Computed values

We ran optB86b-vdW on r²SCAN geometries on vacancy-mediated migration of scandium in niobium nitride (NbN) (space group No. 187) (Nb-site substitutional–vacancy pair, vacancy also on the Nb site) (remark: the same calculation in r2SCAN missed its lab check) and found that its E$_{a}$ for diffusion at constant c$_{v}$ is 2.60 eV.
We ran r2SCAN meta-GGA on an O atom (bonded to 3 In and 1 Zn; 2.64 Å from the defect) at interstitial H (charge +1; as a hydroxyl; nearest metals In at 2.6 Å, Zn at 2.7 Å, In at 2.8 Å, In at 2.8 Å and Ga at 2.9 Å) in amorphous mixed oxide of indium, gallium and zinc in the atomic proportions 5:1:6 (remark: not checked against measurements; a learned potential made the glass; without the cell's charged background, about 0.2 eV higher per unit of positive charge; with the core hole its sign may differ) and found that its O 1s binding energy shift in the initial-state approximation, relative to the O mean in the pristine film is -0.09 eV and its initial-state O 1s core-level binding energy shift relative to the same atom in the defect-free structure is 0.23 eV.
When a Ga atom (bonded to 4 O; 3.27 Å from the defect) at an O vacancy (charge +2; the missing O was bonded to 2 In and 2 Ga; nearest metals Ga at 2.1 Å, In at 2.3 Å, Ga at 2.4 Å, In at 2.7 Å and Ga at 3.3 Å) in amorphous mixed oxide of indium, gallium and zinc in the atomic proportions 2:3:1 is calculated with r2SCAN meta-GGA (remark: not checked against measurements; a learned potential made the glass; without the cell's charged background, about 0.2 eV higher per unit of positive charge; with the core hole its sign may differ), the Ga 1s binding energy shift in the initial-state approximation, relative to the Ga mean in the pristine film is 0.12 eV and the initial-state Ga 1s core-level binding energy shift relative to the same atom in the defect-free structure is 0.33 eV.
When vacancy-mediated migration of rhenium in zirconium carbide (ZrC) (space group No. 225) (Zr-site substitutional–vacancy pair, vacancy also on the Zr site) is calculated with RPBE on r²SCAN geometries (remark: not checked against measurements), the impurity–vacancy binding energy (positive if attractive) is 1.29 eV.